Computed values

| Compound | Space group | Method | Remark | ΔE_f [eV per atom] |
|---|---|---|---|---|
| MgHfAu4Zn2 | P4/mmm, no. 123 | HSE06 | doubtful: it includes the strain energy of another functional's geometry | -0.4 |
| Al2GeS | I-42d, no. 122 | r2SCAN+rVV10 | - | -0.5 |
| BaLiCu2 | R3m, no. 160 | r2SCAN+D3(BJ) | - | 0.1 |
| Zr6RhSn | Pm-3, no. 200 | LDA | - | -0.4 |
| ordered CsSr0.5Ca0.5H3 | Fm-3m, no. 225 | LDA | doubtful: it includes the strain energy of another functional's geometry | -0.5 |
| NbCu2Ag | P4/mmm, no. 123 | r2SCAN+SOC | - | 0.1 |
| Ti2Zn2C | R-3m, no. 166 | MACE-MPA-0 (machine-learned potential) | - | -0.5 |
| GaAl4P5 | I-4m2 | WC | doubtful: it includes the strain energy of another functional's geometry | -0.6 |
| VBrCl | P3m1 | RPA@r2SCAN | not the ground state | -1.4 |
| Y2Pt3Zn | R-3m, no. 166 | r2SCAN+SOC | - | -1.1 |
| Ti2GeSi2 | Immm, no. 71 | HSE06 | - | -0.5 |
| LuAlTa2O8 | P2/m, no. 10 | r²SCAN | - | -3.3 |